Computed values

Crystal & Case & Method & Remark & Ligand uptake energy (negative = exothermic) [eV] \\
\hline
amorphous AlOF & reaction Al(CH3)2* + F* + CH4(g) → Al(CH3)3* + HF(g) at a top Al atom (originally bonded to 4 F and 2 O), in a rebuilt form of the surface, 1.39 nm² cell & ωB97M-V//r2SCAN+rVV10 & not checked against measurements; a state may be metastable; one site of one small amorphous model & 3.88 \\
HfF$_{4}$(100) & reaction HfH* + F* + H2(g) → HfH2* + HF(g) at a top Hf atom (originally bonded to 6 F), 1.52 nm² cell & rev-vdW-DF2//r2SCAN+rVV10 & not checked against measurements & 2.07 \\